formula	space group	system	method	remark	result
tetragonal MgHg4Se4Te	I-4m2, #119	-	HISS	-	volume 29.4 Å³/atom
cubic MgPtSi	F-43m, #216	-	DFT-PBEsol	-	lowest optical phonon at the zone centre (negative if imaginary) 205.7 cm⁻¹
tetragonal AlLaCu	P4/nmm, #129	-	DFT-r2SCAN	-	resistivity at 300 K 48.0 μΩ cm
rhombohedral LaNi2Si	R-3m, #166	-	HISS	-	mean Fermi velocity 6.148 10⁵ m/s
monoclinic TaSb4	C2/c, #15	-	HISS	-	density of states within about 0.2 eV of the Fermi level 0.339 states/eV per atom
cubic LiScNiSi	F-43m, #216	-	BLYP	-	formation energy -0.60 eV/atom
cubic Sc7In	Fm-3m, #225	-	DFT-r2SCAN	-	Poisson's ratio (Hill average) 0.262; longitudinal speed of sound in a polycrystal 5.282 km/s; transverse speed of sound in a polycrystal 2.998 km/s; elastic Debye temperature 342.7 K
rhombohedral Bi2As2STe5	R3m, #160	-	r2SCAN+rVV10	-	lattice constant a 4.163 Å; lattice constant c 59.63 Å; density 6.891 g/cm³; mean distance to the nearest neighbour 2.902 Å
monoclinic Mg2La2CuAgP4	Cm, #8	-	DFT-r2SCAN	-	volume 21.4 Å³/atom
monoclinic K2AlGaS4	C2, #5	-	AK13	doubtful	electron effective mass 2.38 m_e
tetragonal Sr4Sc4In3Ga	I4mm, #107	uniaxial strain ε = -1% along [110]	DFT-r2SCAN	-	density of states within about 0.4 eV of the Fermi level 0.586 states/eV per atom; energy relative to the unstrained cell 0.626 meV/atom; uniaxial stress, positive in tension -0.614 GPa
cubic RbMgRhH6	F-43m, #216	-	TPSSh	-	calculated smallest direct gap 4.131 eV
Ti3Ru4Cu	Pmmm	-	LAK	-	calculated band gap 0.00 eV
tetragonal VTaSi	P4/nmm, #129	cell parameters taken from HfTaSi	TM	doubtful: the cell isn't fully relaxed	density of states within about 0.2 eV of the Fermi level 0.925 states/eV per atom
trigonal SnGe2	P-3m1, #164	-1% biaxial strain parallel to (0001)	BEEF-vdW	-	volume 28.2 Å³/atom
GeSn9	R3m	+1.5% biaxial strain in the (0001) plane	DFT-r2SCAN	-	volume 34.9 Å³/atom
ScNiCuAl	F-43m	-	DFT-PBEsol	-	density of states within about 0.2 eV of the Fermi level 0.587 states/eV per atom; mean Fermi velocity 4.647 10⁵ m/s; shear modulus (Hill average) 53.87 GPa; Young's modulus (Hill average) 142.2 GPa; elastic constant C11 183.9 GPa; elastic constant C12 105.0 GPa
trigonal Zn2Ga2S5	P-3m1, #164	-	r2SCAN+D3(BJ)	-	volume 19.1 Å³/atom
Sc3InBi2O4	Amm2	-	DFT-r2SCAN	doubtful: the cell and its end members may not have kept one structure	energy of mixing from Sc2BiO2 and In2BiO2 in the I4/mmm structure -7.440 meV/atom
Hf3S3Se2Te	P3m1	+0.75% biaxial strain in the (0001) plane	r2SCAN+D3(BJ)-ATM	-	density of states within about 0.2 eV of the Fermi level 0.139 states/eV per atom; energy relative to the unstrained cell 1.281 meV/atom; mean in-plane stress, positive in tension 1.081 GPa
zinc-blende SnGe	-	-	DFT-PBEsol	-	density of states within about 0.2 eV of the Fermi level 0.046 states/eV per atom
hexagonal discandium carbide	P6_3mc, #186	-	BEEF-vdW	-	formation energy -0.48 eV/atom
monoclinic Mg3Te2S	Cc, #9	-	DFT (LDA)	doubtful: it includes the strain energy of another functional's geometry	formation energy -1.04 eV/atom
VCuAu2	I-4m2	-	DFT-r2SCAN	not the ground state	lowest optical phonon at the zone centre (negative if imaginary) -192.9 cm⁻¹
double perovskite Ba2ScSbO6	-	+0.75% biaxial strain parallel to (001)	DFT-r2SCAN	without LO-TO splitting	highest zone-center phonon 738 cm-1
rhombohedral BaMgF2	R-3m, #166	-	SOGGA	-	density of states within about 0.2 eV of the Fermi level 0.114 states/eV per atom; shear modulus (Hill average) 17.63 GPa; Young's modulus (Hill average) 46.80 GPa; elastic constant C11 69.40 GPa; elastic constant C12 34.66 GPa; elastic constant C13 32.43 GPa
tetragonal Ir3Si2Al	P4/mmm, #123	-	DFT-PBEsol	-	volume 13.3 Å³/atom
AuCuZnAl	P4mm	-	DFT-r2SCAN	-	volume 14.3 Å³/atom
CaAu2Se2	P-3m1	-	DFT (LDA)	without LO-TO splitting	highest zone-center phonon 183 cm-1
MgHgBeS3	Imm2	-4.5% biaxial strain in the (001) plane	HSEsol+SOC	-	volume 19.2 Å³/atom
RbKLi2Se2	P4mm	-1.5% biaxial strain in the (110) plane	MACE-MPA-0 (machine-learned potential)	-	volume 25.4 Å³/atom
tetragonal KLiB2O4	I-4, #82	-	SOGGA	-	mean electronic relative permittivity 3.067; long-wavelength refractive index (mean over directions) 1.751; birefringence (extraordinary less ordinary index) -0.011